According to DFT-r2SCAN, the (010) surface of Y2Ni2Sn in Immm (11.1 Å film) has a work function Φ of 3.82 eV. At the DFT-HSE06 level, the Zr2BTe (11-20) surface in P63/mmc (3.6 Å film) shows a work function Φ of 4.30 eV. At the DFT-HSE06 level, the Ni3P (001) surface in Cmcm (9.9 Å film) shows a work function Φ of 4.25 eV. According to DFT-PBEsol, the VPd3 (0001) surface in P63/mmc (6.6 Å film) has a work function Φ of 5.09 eV. At the MS-PBEl level, a sheet of WReS4 in Cm (1 layer) shows a work function Φ of 4.19 eV. According to DFT (LDA), the Hf4IrAs (101) surface in P4/mcc (8.4 Å film) (remark: doubtful: the differences between the cells may be largely numerical noise or rounding) has a work function Φ of 4.05 eV. At the DFT-HSE06 level, the (110) surface of Ag2Cu3 in P4/mmm (7.9 Å film) shows a work function Φ of 4.19 eV. According to HISS, an isolated sheet of TaSeTe in P3m1 (4 layers) (remark: doubtful) has a work function Φ of 4.89 eV. At the DFT-PBEsol level, the ScMnGe (001) surface in I4/mmm (6.7 Å film) shows a work function Φ of 3.32 eV. At the DFT (LDA) level, the V4Ru4Ni5 (100) surface in I4/m (4.6 Å film) shows a work function Φ of 4.04 eV. According to DFT-PBEsol, the (100) surface of TiCuGeSi in P4/nmm (3.6 Å film) has a work function Φ of 4.11 eV. At the DFT-HSE06 level, the HfRuFeGa (110) surface in F-43m (8.6 Å film) shows a work function Φ of 4.26 eV. According to DFT-r2SCAN, a thin (010)-oriented layer of BaRh2In5 (about 8 Å thick (on the ordered crystal's own axes)) has a work function Φ of 3.63 eV. At the GAM level, the WRh3 (10-11) surface in P63/mmc (15.9 Å film) shows a work function Φ of 4.45 eV. According to DFT-PBEsol, the MgScPd4Sn2 (11-20) surface in R-3m (11.4 Å film) has a work function Φ of 4.19 eV. At the DFT-PBEsol level, the (100) surface of Sr2CuFeO3S in P4/nmm (7.7 Å film) shows a work function Φ of 3.57 eV. At the BEEF-vdW level, the Pt3Zn2 (110) surface in P4/mmm (4.0 Å film) shows a work function Φ of 5.31 eV. According to DFT-r2SCAN, substitutional sodium on the potassium site in a sheet of KOsOBr4 (1 in 4) has a work function Φ of 6.54 eV. At the DFT-r2SCAN level, the V4Rh (001) surface in C2/m (15.7 Å film) shows a work function Φ of 3.87 eV. At the r2SCAN+SOC level, the YbCuAs2 (100) surface in P4/nmm (3.9 Å film) (remark: doubtful) shows a work function Φ of 4.55 eV. According to DFT (LDA), a sheet of RhMn3Te8 in R-3m (2 layers) has a work function Φ of 5.06 eV. At the DFT-PBEsol level, the V6Au (10-10) surface in R-3 (12.9 Å film) shows a work function Φ of 4.35 eV. According to DFT-PBEsol, the TaNb3As2P2 (010) surface in Cm (5.1 Å film) has a work function Φ of 4.57 eV. According to DFT-r2SCAN, the Pd4AuIn (010) surface in C2/m (3.9 Å film) has a work function Φ of 4.87 eV.